crystal & case & method & shortest bond length Hf-O [Å] & longest bond length Hf-O [Å] & bond length Hf-H [Å] & bond length Hf-C (to the adsorbate) [Å] \\
\hline
hydroxyl-covered monoclinic HfO2(-111) with OH densities of 2.3 nm⁻² (terminal) and 2.3 nm⁻² (bridging) & surface Hf atom (bonded to 6 O and H, and to C of the adsorbate; 1.8 Å below the adsorbate-free surface's top heavy atom) beside intact adsorbed AlMe2(OiPr), coverage 0.76 per nm² & r2SCAN+rVV10 & 2.06 & 2.27 & 2.30 & 2.55 \\